Calculated properties

Compound; Symmetry; System; Functional; Result; expt.
Rb2S2 (rubidium disulfide); P-62m; -; r2SCAN+rVV10; "density 2.88 g/cm³; energy above competing phases -33 meV/atom; cohesive energy 3.06 eV/atom"; Rb2S2 (phase not stated): density 2.79 g/cm³
Bi2Te; P-3m1; -; r2SCAN+rVV10; "density 8.63 g/cm³; energy above competing phases 5 meV/atom; cohesive energy 2.68 eV/atom; states at Fermi level 0.04 per eV per atom"; -
Nb2AuAl3; P4/mmm; -; r2SCAN; "density 7.80 g/cm³; energy above competing phases 194 meV/atom; cohesive energy 4.84 eV/atom; states at Fermi level 0.34 per eV per atom"; -
Nb3W2Mo4; P-3m1; -; r2SCAN; "density 11.63 g/cm³; energy above competing phases 9 meV/atom; cohesive energy 6.51 eV/atom; states at Fermi level 0.45 per eV per atom"; -
Mg2Ni3Zn; P63/mmc; -; r2SCAN; "density 5.99 g/cm³; energy above competing phases 1 meV/atom; cohesive energy 3.35 eV/atom; states at Fermi level 0.69 per eV per atom"; -
Sc2Zr5O13; R3; -; r2SCAN; "density 5.48 g/cm³; energy above competing phases 42 meV/atom; cohesive energy 7.40 eV/atom"; Sc2Zr5O13 (R-3): density 5.42 g/cm³
TiTaSe; P4/nmm; -; r2SCAN+rVV10; "density 9.21 g/cm³; energy above competing phases 20 meV/atom; cohesive energy 6.18 eV/atom; states at Fermi level 0.55 per eV per atom"; -
Ba3Sc2F12; P4/mbm; -; r2SCAN; "density 4.83 g/cm³; energy above competing phases -47 meV/atom; cohesive energy 5.73 eV/atom"; -
Li13Ag3; Pm-3m; -; r2SCAN; "density 2.45 g/cm³; energy above competing phases 7 meV/atom; cohesive energy 1.90 eV/atom; states at Fermi level 0.36 per eV per atom"; -
PrPd3O4; Pm-3n; -; r2SCAN; "density 8.51 g/cm³; energy above competing phases 35 meV/atom; states at Fermi level 0.39 per eV per atom"; -
La2Cu7Ga3; P2/m; -; r2SCAN; "density 7.88 g/cm³; energy above competing phases 15 meV/atom; cohesive energy 3.97 eV/atom; states at Fermi level 0.43 per eV per atom"; -
Mn2FeAl3; P4/mmm; spin-paired calculation; r2SCAN; "density 5.75 g/cm³; cohesive energy 3.56 eV/atom; states at Fermi level 1.733 per eV per atom"; -
SrMgBi2; I4/mmm; -; r2SCAN; "density 6.84 g/cm³; energy above competing phases 18 meV/atom; cohesive energy 2.74 eV/atom; states at Fermi level 0.21 per eV per atom"; -
NbTe2; P63mc; -; vdW-DF3-opt2; "density 7.37 g/cm³; energy above competing phases 21 meV/atom; states at Fermi level 0.95 per eV per atom"; NbTe2 (C2/m): density 7.6 g/cm³
ordered Mg0.25Hg0.25Zn0.5S; I-42m; -; r2SCAN; "density 4.61 g/cm³; energy above competing phases 31 meV/atom; cohesive energy 3.06 eV/atom"; -
Sc4Cu3Zn; P4/mmm; -; r2SCAN; "density 5.21 g/cm³; energy above competing phases 1 meV/atom; states at Fermi level 0.61 per eV per atom"; -